Computed values

ωB97X-D3(BJ) predicts that an intermediate in the gas-phase ligand metathesis HfF₄ + SnCl₄ → HfClF₃ + SnCl₃F (singlet state, old and new bonds both present) has a Sn-F internuclear distance for the bond formed in going from reactants to products of 2.39 Å and a Mayer bond order of the new Sn–F bond made by the reaction of 0.21.